First-principles data

Calculations on CrH2F2 (space group C2/m, monoclinic) with r2SCAN+U+rVV10 yield an electron effective mass along b of 3.1 m_e. Calculations on SrCrU2N5 (space group Immm) with r²SCAN yield an electron effective mass along c of 1.6 m_e, an electron effective mass along b of 3.5 m_e and a m_e*[100] of 8.6 m_e. Calculations on Be2FeF6 (space group C2/c, monoclinic) with r2SCAN+U yield an electron effective mass along c of 29 m_e. Calculations on ordered Sb2Se0.75S2.25 (space group P-1, triclinic) with r2SCAN+rVV10 yield a m_e*[100] of 0.18 m_e, an electron effective mass along b of 1.0 m_e and a m_e* (⊥ ab) of 6.1 m_e. Calculations on CsAuO2 (space group Cmcm) with r²SCAN yield an electron effective mass along c of 0.81 m_e, a m_e*[100] of 6.1 m_e and an electron effective mass along b of 29 m_e. With r²SCAN, we obtain for Sr2CuO2Se (space group P4/mmm, tetragonal) an ab-plane effective electron mass of 0.72 m_e and an electron effective mass along c of 10 m_e. With r2SCAN+rVV10, we obtain for KLiPbS2 (space group C2/m, monoclinic) an electron effective mass along b of 0.22 m_e, an electron m* at 18° relative to the c axis of 0.45 m_e and a m_e* at 18° from the (100) plane normal of 0.67 m_e. With r2SCAN+rVV10, we obtain for FrLiPbS2 (space group C2/m, monoclinic) an electron mass 23° off the [10−1] direction of 0.38 m_e, an effective mass of electrons in the [101] direction of 0.57 m_e and an electron effective mass along b of 0.58 m_e. With r2SCAN+U, we obtain for CsBaMnO4 (space group Pnma) an electron effective mass along b of 1.6 m_e, an electron effective mass along c of 5.2 m_e and a m_e*[100] of 23 m_e. Calculations on FeRhF6 (space group P-31c, trigonal) with r2SCAN+U yield an ab-plane effective electron mass of 7.3 m_e and an electron effective mass along c of 3.6 m_e. With r²SCAN, we obtain for NaFeAlH6 (space group P312, trigonal) an ab-plane effective electron mass of 1.1 m_e and an electron effective mass along c of 1.2 m_e. Calculations on Ba6BiSb2P (space group P21/c, monoclinic) with r2SCAN+rVV10 yield an electron mass 13° off the [10−1] direction of 0.26 m_e and an effective electron mass m*_e (⊥ to that direction) of 0.31 m_e. With r2SCAN+rVV10, we obtain for C12H12ClCuN4O4S4 (space group P-1) an electron mass 9° off the [110] direction of 6.5 m_e and an electron mass 10° off the [1−10] direction of 11 m_e. Calculations on MgFe2Br8 (space group C2/m, monoclinic) with r2SCAN+U+rVV10 yield an electron effective mass along c of 9.9 m_e and an electron effective mass along b of 10 m_e. With r2SCAN+rVV10, we obtain for SrCaAsBr (space group R3m, rhombohedral) an ab-plane effective electron mass of 0.45 m_e and an electron effective mass along c of 0.46 m_e. Calculations on ZnMnP2O7 (space group P-1, triclinic) with r2SCAN+U yield an electron mass 12° off the [01−1] direction of 0.45 m_e, an electron effective mass at 24° from the a axis of 0.48 m_e and an electron mass 9° off the [1−1−1] direction of 0.54 m_e. With r2SCAN+rVV10, we obtain for LaHCl2 (space group R3m, rhombohedral) an ab-plane effective electron mass of 3.3 m_e and an electron effective mass along c of 48 m_e. Calculations on K2MgNp3O12 (space group C2/m, monoclinic) with r²SCAN yield an electron effective mass along b of 20 m_e. With r2SCAN+rVV10, we obtain for Rb6Ta4S25 (space group C2/c, monoclinic) an electron m* at 7° relative to the c axis of 0.75 m_e, a m_e* at 7° from the (100) plane normal of 2.4 m_e and an electron effective mass along b of 28 m_e. With r²SCAN, we obtain for ZnPt(CN)4 (zinc platinocyanide) (space group P42/mcm, tetragonal) an ab-plane effective electron mass of 3.5 m_e. With r2SCAN+rVV10, we obtain for CsLiCeSe3 (space group P21/m, monoclinic) an electron effective mass along b of 30 m_e. With r2SCAN+U, we obtain for CoP4O11 (cobalt ultraphosphate) (space group P21/c, monoclinic) a m_e*[100] of 14 m_e. With r2SCAN+U, we obtain for Li2TiVO4 (space group P2/m, monoclinic) an electron effective mass along b of 0.79 m_e, a m_e* at 2° from the (100) plane normal of 2.5 m_e and an electron m* at 2° relative to the c axis of 6.3 m_e. Calculations on Cs2RbPtO2 (space group Pnnm, orthorhombic) with r2SCAN+rVV10 yield a m_e*[100] of 6.4 m_e and an electron effective mass along c of 9.0 m_e. Calculations on Rb2Cu2ZrTe4 (space group C222, orthorhombic) with r2SCAN+rVV10 yield a m_e*[100] of 0.43 m_e, an electron effective mass along c of 0.55 m_e and an electron effective mass along b of 2.1 m_e. Calculations on C14H18O10S2 (space group P-1, triclinic) with r2SCAN+rVV10 yield an electron effective mass along a direction 7° from the reciprocal axis c* of 6.1 m_e and an electron effective mass along b of 11 m_e. With r2SCAN+rVV10, we obtain for Rb4Zr6CCl18 (space group C2/m, monoclinic) a m_e* at 16° from the (100) plane normal of 8.1 m_e, an electron effective mass along b of 16 m_e and an electron m* at 16° relative to the c axis of 33 m_e. Calculations on nitrate of potash phase IV (space group Pnma, orthorhombic) with r²SCAN yield an electron effective mass along b of 2.8 m_e, a m_e*[100] of 14 m_e and an electron effective mass along c of 15 m_e. Calculations on La3ONTe2 (space group Pnma) with r2SCAN+rVV10 yield an electron effective mass along b of 0.33 m_e, a m_e*[100] of 9.2 m_e and an electron effective mass along c of 19 m_e. Calculations on Li2PbGeO4 (space group Pmn21, orthorhombic) with r²SCAN yield an electron effective mass along c of 0.39 m_e, a m_e*[100] of 0.87 m_e and an electron effective mass along b of 1.4 m_e. Calculations on RbCdPO4 (space group P21/m) with r²SCAN yield an electron effective mass at 2° from the a axis of 0.42 m_e, an electron effective mass along b of 0.46 m_e and an electron effective mass along a direction 2° from the reciprocal axis c* of 0.75 m_e. Calculations on Rb3Cu3P2 (space group R-3m) with r2SCAN+rVV10 yield an ab-plane effective electron mass of 0.43 m_e and an electron effective mass along c of 0.49 m_e.